Calculated properties

NdZr3Ta2 (space group Cmcm); r2SCAN; formation energy: 0.1 eV/atom
LiCuO2 (space group I41/a); r2SCAN+U; formation energy: -1.2 eV/atom
Sc3Si4Bi3 (space group P21/c); r2SCAN+rVV10; formation energy: -0.5 eV/atom
Nd2Fe2O3Se2 (space group I4/mmm); r2SCAN; formation energy: -2.2 eV/atom
Ag2ZnSn (space group P4/mmm); r2SCAN+rVV10; formation energy: 0.1 eV/atom
YAl4N5 (space group P21); r2SCAN; formation energy: -1.6 eV/atom
MnPtCu (space group Pmmm); r2SCAN; formation energy: -0.5 eV/atom
Ti2MnCo (space group Fm-3m); r2SCAN; formation energy: -0.3 eV/atom
Co3Pd2Cu4H5 (space group I4/mmm); r2SCAN; formation energy: 0.0 eV/atom
YMg3N3 (space group R-3m); r2SCAN; formation energy: -1.2 eV/atom
Ti2SnO6 (space group P2/c); r2SCAN+rVV10; formation energy: -2.9 eV/atom
B2As (space group Fddd); r2SCAN+rVV10; formation energy: -0.1 eV/atom